Crystal; System; Theory; Remark; Result
reaction Ru(EtCp)2* → Ru(cyclo[C(CHCH3)CHCHCHCH])(EtCp)* + H* on Ru(0001) precovered with 1.3 (EtCp) per nm²; supercell area of 1.59 nm²; RPBE//rev-vdW-DF2; the reactant is unbound in this method, so this means little; activation barrier from the adsorbed reactant 0.96 eV
BBr3* → BBr2* + Br* on Mo(110); -; r²SCAN+rVV10//rev-vdW-DF2; "the same calculation in rev-vdW-DF2 missed its lab check; the saddle is mainly another motion than the bond's breaking; a reactant or product has no intact minimum"; "activation barrier from the adsorbed reactant 0.06 eV; energy of the transition state relative to the gas-phase reactant -0.90 eV"